{"compound": "Mg2SnSiP4", "space_group": "C2", "method": "MACE-MPA-0 (machine-learned potential)", "minimum optical phonon frequency ω_min at the Γ point (imaginary modes negative) [cm⁻¹]": 70.59}
{"compound": "rhombohedral Nb2TaN3", "space_group": "R32, No. 155", "method": "PET-MAD-S 1.6 (machine-learned potential)", "minimum optical phonon frequency ω_min at the Γ point (imaginary modes negative) [cm⁻¹]": 218.5}
{"compound": "orthorhombic TiSi2O6", "space_group": "C222, No. 21", "method": "DFT-PBE", "minimum optical phonon frequency ω_min at the Γ point (imaginary modes negative) [cm⁻¹]": -48.46, "average high-frequency dielectric constant": 2.759}
{"compound": "cubic NaI (sodium iodide)", "space_group": "Fm-3m, No. 225", "system": "uniaxial [111] strain of -4.5%", "method": "PBE+D3", "minimum optical phonon frequency ω_min at the Γ point (imaginary modes negative) [cm⁻¹]": 124.8}